Calculated properties

Si-N bond breaking in silicon nitride (modeled by the cluster Si(NHSiH3)2F-NHSiH3) by an aqueous HF/HOAc etchant (3 additional explicit water molecules, 1 M preassociated etchant, associative pathway) was studied in ωB97M-V/C-PCM//B3LYP-D4 (remark: this method missed its lab check), where its Gibbs energy of the reactant complex relative to the separated reactants (25 °C) equals 41.9 kJ/mol, its Gibbs energy of the first transition state relative to the separated reactants (Si-F forms, 25 °C) equals 58.7 kJ/mol, its Gibbs energy of the first intermediate relative to the separated reactants (adduct, 25 °C) equals 34.7 kJ/mol, its Gibbs energy of the second intermediate relative to the separated reactants (adduct, 25 °C) equals -7.3 kJ/mol, its Gibbs energy of the third intermediate relative to the separated reactants (adduct, 25 °C) equals -0.9 kJ/mol and its Gibbs energy of the third transition state relative to the separated reactants (Si-N breaks, 25 °C) equals 13.7 kJ/mol.